Simulation summary

Crystal & Symmetry & System & Functional & Minimum B-O distance [Å] & B offset from the nearest ideal O position [Å] & B jump distance [Å] \\
\hline
iridium oxide (IrO2) & #136 & boron diffusing interstitially, highest saddle point on the [001] migration path, B adjacent to 4 O & DFT-r2SCAN & 1.40 & 1.63 & 0.93 \\